formula	symmetry	theory	mean atomic volume [A^3/atom]
ordered W<sub>0.5</sub>Mo<sub>0.5</sub>Te<sub>0.5</sub>SeS<sub>0.5</sub>	P3m1, No. 156	r2SCAN+rVV10	21